Simulation summary

At the rev-vdW-DF2 level, CHC(CF3)(O)O on Ir(100) shows a minimum bond length from adsorbed-species carbon to surface iridium of 2.01 Å, a minimum bond length from adsorbed-species oxygen to surface iridium of 2.03 Å, a d_C–H of the adsorbed species of 1.10 Å, a max. C-C bond length (adsorbate) of 1.55 Å, a largest C-O bond length inside the adsorbate of 1.51 Å and a largest C-F bond length inside the adsorbate of 1.35 Å.